DFT results

## a-SiO2 slab with 4.1 surface OH per nm², reaction Ru(tmm)(CO)3 → Ru(tmm)(CO)2* + CO (Ru(tmm)(CO)3 = tricarbonyl(trimethylenemethane)ruthenium) at a full inhibitor layer of acetic acid (bound by AcOH + OH* → C2H3O2* + H2O; 3.4 per nm²), 1.45 nm² cell, gas at 10 Pa
transition-state theory on rev-vdW-DF2//r2SCAN+rVV10 results
remark: not checked against measurements; from a constrained structure, not a true saddle; one patch of a glass that a learned potential made; the constraint may raise the top; the slab has a lower form; with estimated vibrations
log10 of the net rate per site in s⁻¹, ignoring competing reactions (150 °C): -21.8
log10 of the net rate per site in s⁻¹, ignoring competing reactions (250 °C): -17.9
log10 of the net rate per site in s⁻¹, ignoring competing reactions (350 °C): -15.3

## a-Si3N4 with an areal density of 4.3 per nm² for NH2 and 4.3 per nm² for NH, reaction N-H* + Ru(tmm)(CO)3 → N-Ru(CO)3(tmm·H)* (Ru(tmm)(CO)3 = tricarbonyl(trimethylenemethane)ruthenium) at a full inhibitor layer of HCOOH (bound by HCOOH + NH2* → CHO2* + NH3; 4.3 per nm²), 1.16 nm² cell, gas at 10 Pa
transition-state theory on r2SCAN+rVV10 results
remark: not checked against measurements; from a constrained structure, not a true saddle; its edge-sharing tetrahedra may be unusually reactive; one patch of a glass that a learned potential made; the product can fall back, so it assumes a further step that takes 1 s; the slab has a lower form; the true top may be higher; with estimated vibrations
log10 of the net rate per site in s⁻¹, ignoring competing reactions (150 °C): -12.2
log10 of the net rate per site in s⁻¹, ignoring competing reactions (250 °C): -12.5
log10 of the net rate per site in s⁻¹, ignoring competing reactions (350 °C): -12.6

## a-Al2O3 slab with 7.2 surface OH per nm², reaction C2H5* + H2 → C2H6 + H* at a full inhibitor layer of iodoethane (bound by EtI + H* → C2H5* + HI; 4.5 per nm²), 1.11 nm² cell, gas at 10 Pa
transition-state theory on ωB97M-V//r2SCAN+rVV10 results
remark: r2SCAN+rVV10 missed its lab check on layers' densities and losses; one patch of a glass that a learned potential made; the slab has a lower form; with estimated vibrations
log10 of the net rate per site in s⁻¹, ignoring competing reactions (150 °C): -44.0
log10 of the net rate per site in s⁻¹, ignoring competing reactions (250 °C): -35.3
log10 of the net rate per site in s⁻¹, ignoring competing reactions (350 °C): -29.3
log10 of the net rate per site in s⁻¹, ignoring competing reactions (450 °C): -25.0

## bare Ru(0001), reaction [C6H17N2Si]* + HfCp(OMe)3 → OMe* + [C6H17N2Si]Hf(C5H5)(OMe)2* (HfCp(OMe)3 = (cyclopentadienyl)trimethoxohafnium) at a full inhibitor layer of bis(dimethylamino)dimethylsilane (bound by SiMe2(NMe2)2 → SiC6H17N2* + ½ H2; 1.9 per nm²), 1.57 nm² cell, gas at 10 Pa
transition-state theory on optB88-vdW//r2SCAN+rVV10 results
remark: not checked against measurements; from a constrained structure, not a true saddle; the final products' energy is unknown; with estimated vibrations
log10 of the net rate per site in s⁻¹, ignoring competing reactions (150 °C): -28.0
log10 of the net rate per site in s⁻¹, ignoring competing reactions (250 °C): -23.9
log10 of the net rate per site in s⁻¹, ignoring competing reactions (350 °C): -21.0

## pristine W(110), reaction MoCl5 → MoCl4* + Cl* at a full inhibitor layer of trimethoxy(propyl)silane (bound by Si(nPr)(OMe)3 → SiC5H13O2* + CH2O* + ½ H2; 2.0 per nm²), 1.48 nm² cell, gas at 10 Pa
transition-state theory on rev-vdW-DF2//r2SCAN+rVV10 results
remark: not checked against measurements; an unconfirmed saddle; the product can fall back, so it assumes a further step that takes 1 s; the reference layer relaxed to a lower form; with estimated vibrations
log10 of the net rate per site in s⁻¹, ignoring competing reactions (250 °C): -4.2
log10 of the net rate per site in s⁻¹, ignoring competing reactions (400 °C): -3.1
log10 of the net rate per site in s⁻¹, ignoring competing reactions (550 °C): -3.0